- Sr2HfO3F2 (P4/nmm): PBEsol mean electron mass 0.50 m_e